Simulation summary

Task: estimate the DFT-HSE06 result for tetragonal Mn3ZnTe4 (No. 121).
Answer: theoretical bandgap energy 2.62 eV